Computed values

[rev-vdW-DF2] the reaction CH3CH(CH3)OH* → CH3CH(CH3)O* + H* on Mo(110) precovered with 3.6 PF3 per nm², 1.12 nm² cell: O-H distance in the transition state (breaking bond) = 1.27 Å, magnitude of the transition state's imaginary frequency (rigid slab) = 1364 cm-1, net Bader charge on the adsorbate in the transition state = -0.33 e, zero-point correction to the forward barrier = -0.20 eV